Computed values

the reaction Ru(cymene)* → Ru(cyclo[C(C(CH3)2)CHCHC(CH3)CHCH])* + H* on Ru(10-11) (cymene: p-cymene) was studied in harmonic transition-state theory on RPBE//rev-vdW-DF2, where its log10 of the rate constant of the forward reaction in s⁻¹ at 200 °C equals 2.7, its log10 of the rate constant of the forward reaction in s⁻¹ at 300 °C equals 4.4, its log10 of the rate constant of the forward reaction in s⁻¹ at 400 °C equals 5.7 and its log10 of the reverse rate coefficient in s⁻¹ per surface site at 300 °C, for unit coverages of the reacting species equals 5.2. the bond scission of adsorbed RhO(CH2CHCH2) that gives Rh(CH2CHCH2)* and O* on rhodium (211) was studied in harmonic transition-state theory on r2SCAN+rVV10//rev-vdW-DF2 (remark: the same calculation in rev-vdW-DF2 missed its lab check on barriers; the slab's lower magnetic state isn't used), where its log10 of the rate constant of the forward reaction in s⁻¹ at 200 °C equals 7.0, its log10 of the rate constant of the forward reaction in s⁻¹ at 300 °C equals 8.1, its log10 of the rate constant of the forward reaction in s⁻¹ at 400 °C equals 8.9 and its log10 of the reverse rate coefficient in s⁻¹ per surface site at 300 °C, for unit coverages of the reacting species equals 7.2. the reaction CHCHC* → CHC* + CH* on Si-terminated TiSi(210) (axes b < c < a) was studied in harmonic transition-state theory on rev-vdW-DF2 (remark: this method missed its lab check on barriers), where its log10 of the rate constant of the forward reaction in s⁻¹ at 200 °C equals -0.9, its log10 of the rate constant of the forward reaction in s⁻¹ at 300 °C equals 1.6, its log10 of the rate constant of the forward reaction in s⁻¹ at 400 °C equals 3.3 and its log10 of the reverse rate coefficient in s⁻¹ per surface site at 300 °C, for unit coverages of the reacting species equals 6.1. Within harmonic transition-state theory on RPBE//rev-vdW-DF2, the decomposition of *CHC to *CH and *C over CsCl-type RuSi(110) with mixed Ru/Si termination (remark: a much lower path may exist) is found to have a log10 of the rate constant of the forward reaction in s⁻¹ at 200 °C of -5.6, a log10 of the rate constant of the forward reaction in s⁻¹ at 300 °C of -2.5, a log10 of the rate constant of the forward reaction in s⁻¹ at 400 °C of -0.2 and a log10 of the reverse rate coefficient in s⁻¹ per surface site at 300 °C, for unit coverages of the reacting species of 4.8.